Calculations on orthorhombic MgZn6O7 (space group Imm2, orthorhombic) with DFT (r2SCAN) yield a unit-cell edge length a of 3.225 angstrom, a lattice constant b of 22.54 angstrom and a c lattice constant of 4.545 angstrom. Calculations on an arsenic atom occupying a silicon lattice site (site 3 of 3) in orthorhombic La2MnIr3Si4 (space group C222, orthorhombic) (1 out of 12) with DFT (r2SCAN) (remark: doubtful: it includes the strain energy of another functional's geometry) yield a ΔE_sub of -0.22 eV. With DFT (r2SCAN), we obtain for MgCdTeS (space group Cm) (remark: doubtful) a hole eff. mass (directional harmonic avg.) of 0.635 m_e. With r2SCAN+D3(BJ), we obtain for Cu4HfZrSe6 (space group Pm) an enthalpy of mixing ΔH_mix from the P21/m end members Cu2HfSe3 and Cu2ZrSe3 of 0.284 meV per atom. With hybrid DFT (HSE06), we obtain for a cobalt atom occupying a lithium lattice site in tetragonal LiCa2NTe (space group P4/mmm, tetragonal) (1 out of 6) (remark: doubtful: it includes the strain energy of another functional's geometry) a ΔE_sub of 0.57 eV. With DFT (PBEsol), we obtain for hexagonal CaAu6Zn6 (space group P6/mmm, hexagonal) a N(E) within ~0.4 eV of EF of 0.329 states/eV per atom. Calculations on a neutral C vacancy (site 2 of 2) in Ti6RuAlC4 (space group P-6m2) (48-atom cell) with r2SCAN+rVV10 yield a N(E) within ~0.4 eV of EF of 0.402 states/eV per atom. Calculations on a platinum atom occupying a gold lattice site in rhombohedral AuCu (space group R-3m, rhombohedral) (1 out of 16) with optPBE-vdW (remark: doubtful: it includes the strain energy of another functional's geometry) yield a ΔE_sub of -0.31 eV.